{"compound": "CaGeTe₂", "space_group": "P4/mmm", "method": "PET-OMAD-S (machine-learned potential)", "B0 [GPa]": 40}
{"compound": "MnPd2", "space_group": "C2/m", "method": "r²SCAN", "D(E) averaged from about 0.2 eV below to about 0.2 eV above EF [states/eV per atom]": 0.388, "highest spin moment of any atom [μ_B]": 4.167, "experiment": "MnPd2 (orthorhombic, Pnma): ordered moment 4 μB (powder, for Mn, sample with 32 at% Mn, neutron diffraction)"}
{"compound": "Ba2Rh2Zn", "space_group": "R-3m", "method": "PET-OMat-S (machine-learned potential)", "C11 [GPa]": 68.08, "C12 [GPa]": 27.51, "C13 [GPa]": -1.03, "C33 [GPa]": 16.13, "C44 [GPa]": -1.38}
{"compound": "ferroelectric orthorhombic zirconia", "system": "under biaxial strain of -3% in the (010) plane", "method": "GGA-PBEsol", "electron band mass [mₑ]": 1.53}
{"compound": "Ru₂Al₃", "space_group": "I4/mmm", "system": "+0.75% uniaxial deformation along [100]", "method": "HSE", "D(E) averaged from about 0.2 eV below to about 0.2 eV above EF [states/eV per atom]": 0.186}
{"compound": "Cu2ZnTiS2Se2", "space_group": "Fmm2", "method": "PET-MAD-S 1.6 (machine-learned potential)", "B0 [GPa]": 75}
{"compound": "YBrClI", "space_group": "P1̄", "system": "+0.5% uniaxial deformation along [010]", "method": "DFT-LDA", "direction-averaged hole mass mh (harmonic mean) [mₑ]": 3.330}
{"compound": "CuMoSe3Te", "space_group": "Pm", "method": "rev-vdW-DF2", "avg. NN distance at the Cu site (6 neighbors) [Å]": 2.546}
{"compound": "AuCu3-type UPb₃", "space_group": "Pm3̄m", "method": "r²SCAN", "remark": "not the ground state; doubtful: the cell isn't fully relaxed", "total magnetic moment per atom [μB per atom]": 0.70}
{"compound": "VTiSe₃Te", "space_group": "Pm", "method": "r2SCAN+D3(BJ)", "total magnetic moment per atom [μB per atom]": 0.22}
{"compound": "Cs₂LiInCl₆", "space_group": "Fm3̄m", "method": "DFT-LDA", "calculated energy band gap [eV]": 2.82}
{"compound": "Pb₅GeO₈", "space_group": "P1̄", "system": "under biaxial strain of -2% in the (001) plane", "method": "r2SCAN+rVV10", "remark": "doubtful", "direction-averaged hole mass mh (harmonic mean) [mₑ]": 1.378}
{"compound": "Cs5KP2", "space_group": "P-6m2", "method": "BEEF-vdW", "cell volume per atom [Å^3/atom]": 47.7}
{"compound": "Au4Ni", "space_group": "I4/mmm", "method": "PET-OMat-S (machine-learned potential)", "cell volume per atom [Å^3/atom]": 16.4}
{"compound": "La₆As₂P₃Te", "space_group": "C2/m", "method": "r²SCAN", "E_f [eV per atom]": -1.87}
{"compound": "La₄Tl₂O", "space_group": "I4/mmm", "method": "DFT-LDA", "cell volume per atom [Å^3/atom]": 27.8}